intermetallic FeNi9Zn2 in P4/mmm, #123, -1% (001) biaxial strain by PET-OMat-S (machine-learned potential) -> strain energy per atom 1.431 meV/atom, average in-plane stress (tensile positive) -2.104 GPa
thortveitite-type In2Ge2O7 in C2/m, #12, -1.2% (100) biaxial strain by vdW-DF-cx -> strain energy per atom 1.788 meV/atom, average in-plane stress (tensile positive) -1.916 GPa
Ti2P2O9 in P21/c, #14, ε_[010] = -0.8%, uniaxial by MACE-MPA-0 (machine-learned potential) -> strain energy per atom 0.210 meV/atom, uniaxial stress (+ tensile, − compressive) -0.526 GPa
In7P5As2 in I-4m2, #119, +3% (100) biaxial strain by r2SCAN meta-GGA -> strain energy per atom 18.57 meV/atom, average in-plane stress (tensile positive) 3.653 GPa
ordered Ta1.5Nb0.5O5 in Cm, #8, -0.8% (001) biaxial strain by r2SCAN meta-GGA -> strain energy per atom 3.060 meV/atom, average in-plane stress (tensile positive) -4.055 GPa
Mo2CrNbC2N2 in P-3m1, #164, under uniaxial strain of +3% in the [11-20] direction, other dimensions fixed by PET-OMat-S (machine-learned potential) -> strain energy per atom 14.38 meV/atom, uniaxial stress (+ tensile, − compressive) 14.82 GPa
NiAs-type NbS in P63/mmc, #194, ε_[11-20] = -2.25%, uniaxial by MACE-MPA-0 (machine-learned potential) -> strain energy per atom 3.977 meV/atom, uniaxial stress (+ tensile, − compressive) -3.757 GPa
SnGa4Sb2Te in Fmm2, #42, +0.8% (001) biaxial strain by r2SCAN+D3(BJ) -> strain energy per atom 0.965 meV/atom, average in-plane stress (tensile positive) 0.638 GPa
cobalt silicide Co3Si in P63/mmc, #194, ε_[0001] = +2%, uniaxial by GFN1-xTB (tight binding) -> strain energy per atom 4.314 meV/atom, uniaxial stress (+ tensile, − compressive) 5.835 GPa
LaAsO4 in I41/amd, #141, -3% (001) biaxial strain by DFT (PBEsol) (remark: doubtful: two programs disagree under PBEsol) -> strain energy per atom 17.17 meV/atom
MgHg3S4 in R3m, +2.4% biaxial strain in the (0001) plane by r2SCAN meta-GGA -> strain energy per atom 8.501 meV/atom, average in-plane stress (tensile positive) 2.273 GPa
intermetallic TiPdNiAl in P-6m2, #187, -2% (10-10) biaxial strain by r2SCAN meta-GGA -> strain energy per atom 10.83 meV/atom, average in-plane stress (tensile positive) -5.957 GPa